the gas-phase reaction SnMe3(OAc) → SnMe3 + OAc was studied in a collision-limit estimate on r2SCAN-D4//PBE0-D3(BJ) (remark: not checked against measurements), where its log10 of an upper bound on the high-pressure rate constant in s⁻¹ (200 °C) equals -21.0, its log10 of an upper bound on the high-pressure rate constant in s⁻¹ (300 °C) equals -14.0 and its log10 of an upper bound on the high-pressure rate constant in s⁻¹ (400 °C) equals -9.0.
the gas-phase reaction SbCl3(OH2) → SbCl3 + H2O was studied in a collision-limit estimate on ωB97M(2)//PBE0-D3(BJ) (remark: not checked against measurements; a ligand is only loosely held; at the collision or kT/h limit), where its log10 of an upper bound on the high-pressure rate constant in s⁻¹ (200 °C) equals 13.0.
Within a collision-limit estimate on CCSD(T)//PBE0-D3(BJ), the gas-phase reaction SiCl3(Me-amd) → SiCl2(Me-amd) + Cl (Me-amd: N,N'-dimethylacetamidinato) (remark: not checked against measurements) is found to have a log10 of an upper bound on the high-pressure rate constant in s⁻¹ (200 °C) of -31.5, a log10 of an upper bound on the high-pressure rate constant in s⁻¹ (300 °C) of -23.0 and a log10 of an upper bound on the high-pressure rate constant in s⁻¹ (400 °C) of -16.9.
the gas-phase reaction HfF4(SMe2) → HfF4 + Me2S was studied in a collision-limit estimate on ωB97M(2)//PBE0-D3(BJ) (remark: not checked against measurements), where its log10 of an upper bound on the high-pressure rate constant in s⁻¹ (200 °C) equals 9.0, its log10 of an upper bound on the high-pressure rate constant in s⁻¹ (300 °C) equals 10.5 and its log10 of an upper bound on the high-pressure rate constant in s⁻¹ (400 °C) equals 11.5.
the gas-phase reaction Cu(mmp) → Cu + mmp (mmp: 1-methoxy-2-methyl-2-propoxo) was studied in a collision-limit estimate on r2SCAN-D4//PBE0-D3(BJ) (remark: not checked against measurements), where its log10 of an upper bound on the high-pressure rate constant in s⁻¹ (200 °C) equals -12.5, its log10 of an upper bound on the high-pressure rate constant in s⁻¹ (300 °C) equals -7.4 and its log10 of an upper bound on the high-pressure rate constant in s⁻¹ (400 °C) equals -3.8.
the gas-phase reaction SbH2Me → SbH2 + Me was studied in a collision-limit estimate on ωB97M(2)//PBE0-D3(BJ) (remark: not checked against measurements), where its log10 of an upper bound on the high-pressure rate constant in s⁻¹ (200 °C) equals -9.3, its log10 of an upper bound on the high-pressure rate constant in s⁻¹ (300 °C) equals -4.6 and its log10 of an upper bound on the high-pressure rate constant in s⁻¹ (400 °C) equals -1.3.
the gas-phase reaction Ti(iBu)(OMe)3 → Ti(OMe)3 + iBu was studied in a collision-limit estimate on PBE0-D3(BJ) (remark: not checked against measurements), where its log10 of an upper bound on the high-pressure rate constant in s⁻¹ (200 °C) equals -2.0, its log10 of an upper bound on the high-pressure rate constant in s⁻¹ (300 °C) equals 2.2 and its log10 of an upper bound on the high-pressure rate constant in s⁻¹ (400 °C) equals 5.2.
Within a collision-limit estimate on ωB97M(2)//PBE0-D3(BJ), the gas-phase reaction HfCl3(OSiH3) → HfCl3 + OSiH3 (remark: not checked against measurements) is found to have a log10 of an upper bound on the high-pressure rate constant in s⁻¹ (200 °C) of -46.1, a log10 of an upper bound on the high-pressure rate constant in s⁻¹ (300 °C) of -34.8 and a log10 of an upper bound on the high-pressure rate constant in s⁻¹ (400 °C) of -26.8.
Within a collision-limit estimate on ωB97M(2)//PBE0-D3(BJ), the gas-phase reaction SiF3(NHiPr) → SiF3 + NHiPr (remark: not checked against measurements) is found to have a log10 of an upper bound on the high-pressure rate constant in s⁻¹ (200 °C) of -33.1, a log10 of an upper bound on the high-pressure rate constant in s⁻¹ (300 °C) of -23.9 and a log10 of an upper bound on the high-pressure rate constant in s⁻¹ (400 °C) of -17.4.
Within a collision-limit estimate on ωB97M-V//PBE0-D3(BJ), the gas-phase reaction Si(NMe2)(OMe)3 → Si(OMe)3 + NMe2 (remark: not checked against measurements) is found to have a log10 of an upper bound on the high-pressure rate constant in s⁻¹ (200 °C) of -28.1, a log10 of an upper bound on the high-pressure rate constant in s⁻¹ (300 °C) of -19.8 and a log10 of an upper bound on the high-pressure rate constant in s⁻¹ (400 °C) of -13.9.
the gas-phase reaction YCp2(SMe) → YCp2 + SMe was studied in a collision-limit estimate on CCSD(T)//PBE0-D3(BJ) (remark: not checked against measurements; the program warned about an electronic state), where its log10 of an upper bound on the high-pressure rate constant in s⁻¹ (200 °C) equals -23.9, its log10 of an upper bound on the high-pressure rate constant in s⁻¹ (300 °C) equals -16.4 and its log10 of an upper bound on the high-pressure rate constant in s⁻¹ (400 °C) equals -11.2.
the gas-phase reaction GeMe3Et → GeMe2Et + Me was studied in a collision-limit estimate on r2SCAN-D4//PBE0-D3(BJ) (remark: not checked against measurements), where its log10 of an upper bound on the high-pressure rate constant in s⁻¹ (200 °C) equals -15.5, its log10 of an upper bound on the high-pressure rate constant in s⁻¹ (300 °C) equals -9.5 and its log10 of an upper bound on the high-pressure rate constant in s⁻¹ (400 °C) equals -5.4.